TASK run on β-magnesium molybdate, vanadium replacing Mo (site 2 of 2), 1 out of 4 finished: total spin magnetic moment of the cell = 1 μB, max. atomic spin moment m_s = 0.444 μB
rVV10 run on Hf3ZrS7Se in Pm, neutral S vacancy (site 1 of 7), 24-atom cell (remark: doubtful) finished: total spin magnetic moment of the cell = 0.262 μB, max. atomic spin moment m_s = 0.035 μB
DFT-PBEsol run on lead zirconium oxide in Imma, Cu_Pb defect, 1 out of 8 (remark: doubtful: the moment doesn't fit the electron count, so bands are partly filled on this k-mesh) finished: total spin magnetic moment of the cell = 0.728 μB, max. atomic spin moment m_s = 0.374 μB
SOGGA11 run on BaSrSe2O6 in R-3, neutral H_i defect, 30 atoms/cell finished: total spin magnetic moment of the cell = 1 μB